Computed values

PBEsol on rescaled r2SCAN geometries gives brittle cleavage along a (100) sheet of Mn solutes occupying Mo lattice sites in cubic molybdenum (Im-3m, cubic) (Mn coverage 2.52 atoms nm⁻² or 1 per 4 primitive 1×1 cells, no net cell charge, cleavage through a 1.58 Å interlayer gap) (remark: not checked against measurements; may be of another magnetic state) a Griffith work of fracture after relaxation (both fracture surfaces together) of 6.72 J/m2.
PBEsol on rescaled r2SCAN geometries predicts that cleavage along the (211) plane of cubic sodium chloride (Fm-3m, cubic) (separated between two adjacent mixed Na–Cl layers, originally 1.14 Å apart) (remark: not checked against measurements; may depend on the slab's thickness) has a Griffith work of fracture after relaxation in a 1×1 in-plane cell (both fracture surfaces together) of 0.935 J/m2.
PBEsol on rescaled r2SCAN geometries gives cleavage along the (111) plane of cubic zinc telluride (F-43m, cubic) (fracture surfaces ending in Zn and Te layers respectively, originally 2.65 Å apart) (remark: not checked against measurements; may depend on the slab's thickness) a Griffith work of fracture after relaxation in a 1×1 in-plane cell (both fracture surfaces together) of 1.639 J/m2 and a rigid W_sep (both faces together, unrelaxed) of 1.87 J/m2.
PBEsol on rescaled r2SCAN geometries gives cleavage along the (0001) plane of hexagonal hafnium (P63/mmc, hexagonal) (fracture between adjacent planes of atoms initially 2.52 Å apart) (remark: not checked against measurements; may be of another magnetic state) a Griffith work of fracture after relaxation in a 1×1 in-plane cell (both fracture surfaces together) of 3.81 J/m2, a rigid W_sep (both faces together, unrelaxed) of 4.05 J/m2 and a σ_max of the rigid traction–separation curve (estimated at the r²SCAN peak position) of 20.5 GPa.
PBEsol on rescaled r2SCAN geometries predicts that cleavage along the (10-11) plane of hexagonal tantalum nitride (P-62m, hexagonal) (ε structure, cut where adjacent planes are 0.53 Å apart, N outermost on both sides) (remark: not checked against measurements; may be of another magnetic state) has a Griffith work of fracture after relaxation in a 1×1 in-plane cell (both fracture surfaces together) of 5.35 J/m2, a rigid W_sep (both faces together, unrelaxed) of 5.99 J/m2 and a σ_max of the rigid traction–separation curve (estimated at the r²SCAN peak position) of 50.2 GPa.
r2SCAN+rVV10 on r2SCAN geometries predicts that cleavage along the (10-14) plane of hexagonal aluminum nitride (P63mc, hexagonal) (wurtzite, cleaved between planes 0.38 Å apart, Al-terminated on both faces) (remark: not checked against measurements; the clean faces are a reconstruction, which may need heat to form; may depend on the slab's thickness) has a Griffith work of fracture after relaxation in a 1×1 in-plane cell (both fracture surfaces together) of 6.51 J/m2.
RPBE on rescaled r2SCAN geometries gives cleavage on the (210) plane of ZrN (Fm-3m) (with a stepped cut in a cell of 4.59 × 10.25 Å) (remark: not checked against measurements) a relaxed work of separation W_sep for the lowest-energy structure found with r2SCAN (both surfaces combined) of 3.33 J/m2.
PBEsol on rescaled r2SCAN geometries predicts that cleavage on the (111) plane of PbS (Fm-3m) (cut between atomic planes 1.73 Å apart, with Pb outermost on one side and S on the other) (remark: not checked against measurements; may be of another magnetic state; may depend on the slab's thickness) has a Griffith work of fracture after relaxation in a 1×1 in-plane cell (both fracture surfaces together) of 2.11 J/m2 and a rigid W_sep (both faces together, unrelaxed) of 2.86 J/m2.
DFT-r2SCAN gives cleavage along the (100) plane of cubic indium phosphide (F-43m, cubic) (fracture surfaces ending in P and In layers respectively, originally 1.48 Å apart) (remark: not checked against measurements; the clean faces are a reconstruction, which may need heat to form; may depend on the slab's thickness) a Griffith work of fracture after relaxation in a 1×1 in-plane cell (both fracture surfaces together) of 3.03 J/m2.